Calculated properties

S vacancy near the interface of an amorphous HfO2 layer on a WS2 monolayer, 1.5 Å into monolayer WS2 from interface 1, site bonded to 3 W | HSE06+D3(BJ) (remark: one site in one model; this method missed its lab check) | trap level Et(0/-1) measured from EV of the WS2 monolayer 1.53 eV | transition level below conduction band of monolayer WS2 (0/-1) 0.54 eV | 0/-1 trap level above the valence band edge of amorphous HfO2 2.78 eV | conduction band minimum of amorphous HfO2 minus the (0/-1) charge transition level 2.77 eV